{"compound": "RhSi", "space_group": "Pnma", "system": "chlorine trapped by the silicon vacancy", "method": "r2SCAN+rVV10 on rescaled r2SCAN geometries", "remark": "not checked against measurements", "log10 of the vacancy-to-host-atom ratio at which half of the chlorine is trapped at 100 °C": -71.3, "log10 of the vacancy-to-host-atom ratio at which half of the chlorine is trapped at 400 °C": -39.6, "log10 of the vacancy-to-host-atom ratio at which half of the chlorine is trapped at 800 °C": -24.9}
{"compound": "TaB2", "space_group": "P6/mmm", "system": "chlorine trapped by the boron vacancy", "method": "PBEsol on rescaled r2SCAN geometries", "remark": "not checked against measurements; the real crystal is probably full of vacancies, unlike this ideal one; the small cell strains the interstitial, raising its energy", "log10 of the vacancy-to-host-atom ratio at which half of the chlorine is trapped at 100 °C": -35.2, "log10 of the vacancy-to-host-atom ratio at which half of the chlorine is trapped at 400 °C": -20.0, "log10 of the vacancy-to-host-atom ratio at which half of the chlorine is trapped at 800 °C": -12.9}
{"compound": "TiSi2", "space_group": "Cmcm", "system": "chlorine trapped by the silicon vacancy, most stable of the nonequivalent Si vacancy sites", "method": "PBEsol on rescaled r2SCAN geometries", "remark": "not checked against measurements; includes the vacancy's move to another kind of site", "log10 of the vacancy-to-host-atom ratio at which half of the chlorine is trapped at 100 °C": -61.6, "log10 of the vacancy-to-host-atom ratio at which half of the chlorine is trapped at 400 °C": -34.6, "log10 of the vacancy-to-host-atom ratio at which half of the chlorine is trapped at 800 °C": -22.1}
{"compound": "Ti2AlN", "space_group": "P63/mmc", "system": "Cl trapped at a vacancy of Ti", "method": "r2SCAN+rVV10 on rescaled r2SCAN geometries", "remark": "not checked against measurements", "log10 of the vacancy-to-host-atom ratio at which half of the chlorine is trapped at 100 °C": -37.1, "log10 of the vacancy-to-host-atom ratio at which half of the chlorine is trapped at 400 °C": -21.1, "log10 of the vacancy-to-host-atom ratio at which half of the chlorine is trapped at 800 °C": -13.7}